Calculated properties

Q: What does r2SCAN give for La2RhIrSn4 in Amm2?
A: The lightness in the CIE L*a*b* color space is 73, the CIELAB red-green coordinate a* is 1, the b* is 7 and the CIELAB chroma C* is 7.